First-principles data

r2SCAN+rVV10 gives a C atom (in C8H12Ir; bonded to H, 2 C and Ir; one of 4 alike) of the adsorbed product of the step O-H* + Ir(EtCp)(cod) → O-Ir(cod)* + EtCpH (cod = 1,5-cyclooctadiene) on low-cristobalite SiO₂ (101) facet terminated by single silanols at 4.9/nm² (at a coverage of 0.61/nm²) (remark: the product may have lower forms) a bond length C-H of 1.09 Å, a shortest bond length C-C of 1.42 Å, a longest bond length C-C of 1.51 Å, a bond length C-Ir of 2.07 Å and a height above the adsorbate-free surface's top heavy atom of 2.3 Å.